{"compound": "Zr2S", "space_group": "P63/mmc, No. 194", "system": "Sn incorporated on the Zr sublattice (Sn_Zr), substituted fraction x = 1/16", "method": "OFR2", "electronic DOS in a window of about ±0.4 eV centered on the Fermi energy [states/eV per atom]": 0.527}
{"compound": "LaIrZn", "space_group": "P-62m, No. 189", "method": "DFT-LDA", "electronic DOS in a window of about ±0.4 eV centered on the Fermi energy [states/eV per atom]": 0.501}
{"compound": "MoIr2Co", "space_group": "I4/mmm, No. 139", "system": "neutral H interstitial (H_i), 32-atom simulation cell", "method": "r2SCAN+rVV10", "electronic DOS in a window of about ±0.4 eV centered on the Fermi energy [states/eV per atom]": 0.614, "spin polarization P close to the Fermi level [%]": -15.83, "net spin magnetization integrated over the cell [μB]": 14.71, "maximum spin magnetic moment on a single atom [μB]": 1.781}
{"compound": "Ta2NbWSi8", "space_group": "P2/m, No. 10", "system": "neutral Nb-on-Ta antisite (Nb_Ta) (site 1 of 2), 24-atom simulation cell", "method": "r²SCAN", "electronic DOS in a window of about ±0.4 eV centered on the Fermi energy [states/eV per atom]": 0.248}
{"compound": "U2SbN2", "space_group": "P-3m1, No. 164", "system": "Se incorporated on the Sb sublattice (Se_Sb), substituted fraction x = 1/6", "method": "r²SCAN", "electronic DOS in a window of about ±0.4 eV centered on the Fermi energy [states/eV per atom]": 0.794, "spin polarization P close to the Fermi level [%]": 86.06, "net spin magnetization integrated over the cell [μB]": 19.62, "maximum spin magnetic moment on a single atom [μB]": 1.441}
{"compound": "Ca2Au3InAl4", "space_group": "P-4m2, No. 115", "system": "Cd incorporated on the In sublattice (Cd_In), substituted fraction x = 1/4", "method": "OFR2", "electronic DOS in a window of about ±0.4 eV centered on the Fermi energy [states/eV per atom]": 0.414}
{"compound": "Ca3YAl8", "space_group": "P3m1, No. 156", "method": "TASK", "electronic DOS in a window of about ±0.4 eV centered on the Fermi energy [states/eV per atom]": 0.441}
{"compound": "1T-TaS2", "space_group": "P-3m1", "system": "V substituting for Ta, 1 in 9", "method": "PBEsol+SOC", "electronic DOS in a window of about ±0.4 eV centered on the Fermi energy [states/eV per atom]": 0.440, "net spin magnetization integrated over the cell [μB]": 1.692, "maximum spin magnetic moment on a single atom [μB]": 1.393, "largest single-atom μ_orb (magnitude) [μB]": 0.013}
{"compound": "ScRh6As4", "space_group": "P-6m2, No. 187", "system": "neutral Rh monovacancy (V_Rh) (4-fold site), 33-atom simulation cell", "method": "rev-vdW-DF2", "electronic DOS in a window of about ±0.4 eV centered on the Fermi energy [states/eV per atom]": 0.535}
{"compound": "Ta5W6Mo", "space_group": "Immm, No. 71", "method": "DFT-LDA", "electronic DOS in a window of about ±0.4 eV centered on the Fermi energy [states/eV per atom]": 0.608}
{"compound": "Y4CSb2", "space_group": "Fmmm, No. 69", "method": "mBEEF", "electronic DOS in a window of about ±0.4 eV centered on the Fermi energy [states/eV per atom]": 0.696}
{"compound": "La3Y5S8", "space_group": "R-3m, No. 166", "system": "Se incorporated on the S sublattice (Se_S) (next to 2 La and 4 Y), substituted fraction x = 1/16", "method": "GGA-PBEsol", "electronic DOS in a window of about ±0.4 eV centered on the Fermi energy [states/eV per atom]": 0.482}
{"compound": "ZrNiSi", "space_group": "Imm2", "system": "Nb substituting for Zr (site 1 of 2), 1 in 8", "method": "rev-vdW-DF2", "electronic DOS in a window of about ±0.4 eV centered on the Fermi energy [states/eV per atom]": 0.576}
{"compound": "ZrIrIn5", "space_group": "P4/mmm", "system": "neutral Zr vacancy, 28-atom cell", "method": "r²SCAN", "electronic DOS in a window of about ±0.4 eV centered on the Fermi energy [states/eV per atom]": 0.335}
{"compound": "CrIr2Rh", "space_group": "Ama2", "method": "GGA-PBEsol", "electronic DOS in a window of about ±0.4 eV centered on the Fermi energy [states/eV per atom]": 0.910, "spin polarization P close to the Fermi level [%]": 9.95, "maximum spin magnetic moment on a single atom [μB]": 0.347}
{"compound": "Sr3Pd4Sb4", "space_group": "Pmmm, No. 47", "system": "neutral Sr monovacancy (V_Sr) (12-fold site), 33-atom simulation cell", "method": "GGA-PBEsol", "electronic DOS in a window of about ±0.4 eV centered on the Fermi energy [states/eV per atom]": 0.400}
{"compound": "HfZrSbAs", "space_group": "P-6m2", "method": "r2SCAN+rVV10", "electronic DOS in a window of about ±0.4 eV centered on the Fermi energy [states/eV per atom]": 0.296}
{"compound": "Ca2GaAl", "space_group": "Cmcm, No. 63", "system": "neutral Al monovacancy (V_Al), 32-atom simulation cell", "method": "HISS", "electronic DOS in a window of about ±0.4 eV centered on the Fermi energy [states/eV per atom]": 0.437}
{"compound": "Ba2Pt3AuGa4", "space_group": "P-4m2, No. 115", "method": "HSE", "electronic DOS in a window of about ±0.4 eV centered on the Fermi energy [states/eV per atom]": 0.460}
{"compound": "Sr2PtZn3Ge4", "space_group": "P-4m2, No. 115", "system": "neutral Ge-on-Zn antisite (Ge_Zn) (5-fold site), 30-atom simulation cell", "method": "GGA-PBEsol", "electronic DOS in a window of about ±0.4 eV centered on the Fermi energy [states/eV per atom]": 0.305}
{"compound": "GdCdGa", "space_group": "P31m, No. 157", "method": "r²SCAN", "electronic DOS in a window of about ±0.4 eV centered on the Fermi energy [states/eV per atom]": 0.276, "spin polarization P close to the Fermi level [%]": 15.12, "maximum spin magnetic moment on a single atom [μB]": 7.122}
{"compound": "RbAgF3", "space_group": "I4/mcm, No. 140", "method": "optB88-vdW", "electronic DOS in a window of about ±0.4 eV centered on the Fermi energy [states/eV per atom]": 0.274}
{"compound": "TiPt2CuAl2", "space_group": "P2/m", "system": "Ag substituting for Pt (12-fold site), 1 in 12", "method": "rev-vdW-DF2", "electronic DOS in a window of about ±0.4 eV centered on the Fermi energy [states/eV per atom]": 0.469}
{"compound": "Fe8Zn", "space_group": "I4/mmm, No. 139", "system": "neutral B interstitial (B_i), 27-atom simulation cell", "method": "HSE", "electronic DOS in a window of about ±0.4 eV centered on the Fermi energy [states/eV per atom]": 0.343, "spin polarization P close to the Fermi level [%]": -39.40, "maximum spin magnetic moment on a single atom [μB]": 3.005}